Within mBJ, LaInZnTeSe2 (space group No. 6) is found to have a CBM effective mass of 0.44 m_e.

Si substituting for S in 2H-WS2 (space group P63/mmc) (1 in 16) was studied in rev-vdW-DF2 (remark: doubtful), where its net magnetic moment of the simulation cell (spin only) equals 0.367 μ_B and its largest local magnetic moment (spin contribution) equals 0.092 μ_B.